Calculated properties

Task: estimate the LAK on r²SCAN geometries result for a Ga atom (bonded to 4 O at 1.81 to 1.88 Å) in amorphous InGaZnO4 (defect-free, quenched sample 4) (remark: such values missed their lab check; a learned potential made the glass; the sign means little, as η is near 1).
Answer: quadrupole coupling C_Q of ⁷¹Ga 15.8 MHz

Q: What does RPBE//r²SCAN+rVV10 give for the etch step (*O)3Si(CH3) + HF(g) + HF(g) → (*O)2SiF(CH3) + *OH + HF(g) (HF breaking the Si-O back bond, with a second HF as the proton's relay) on a-SiO2 with Si-CH3 species at an areal density of 4.1 nm⁻² (scission of the 1.62 Å bond at the Si with starting bonds Si-O 1.62, 1.64, 1.67 Å and Si-C 1.85 Å, in-plane cell area 1.45 nm²) (remark: not checked against measurements; one patch of a glass that a learned potential made; one site of one small amorphous model)?
A: The co-adsorption energy of both molecules before reaction (negative if bound) is -0.42 eV and the reaction energy (from the separated reactants to the separated products, at the best site found) is -2.03 eV.